Simulation summary

At the DFT (r2SCAN) level, the (0 0 1) facet of moganite (SiO$_{2}$) (C2/c, monoclinic) (13.7 Å film) shows an ionization potential of 7.03 eV. In the lab, SiO2 (amorphous) shows an ionisation energy of 9.4 eV. According to HSE06@PBE, the (1 1 0) facet of antifluorite Li$_{2}$S (8.1 Å film) has an ionization potential of 6.08 eV. According to DFT (LDA), the (11$\bar{2}$0) facet of trigonal InGaAlAs$_{3}$ (P3m1, trigonal) (8.2 Å film) has an ionization potential of 5.30 eV. At the r2SCANh level, the (11-20) surface of HgSnCO (R3m) (7.2 Å film) shows an ionization potential of 5.80 eV. According to DFT (r2SCAN), the (1 0 1) facet of tetragonal Mg$_{4}$SiGe (P4/mmm, tetragonal) (3.6 Å film) has an ionization potential of 3.62 eV. At the DFT-PBEsol level, the (1 1 0) facet of chalcopyrite CuInS$_{2}$ (7.9 Å film) shows an ionization potential of 5.00 eV. Experiment gives CuInS2 (I-42d) an ionisation energy of 5.05 eV. According to DFT-PBEsol, the (0001) surface of InCu3O2 (R-3m) (13.0 Å film) has an ionization potential of 4.33 eV. At the HSE06@PBE level, the (1 0 0) facet of monoclinic Ga$_{2}$PAs (C2/m, monoclinic) (13.1 Å film) shows an ionization potential of 4.81 eV.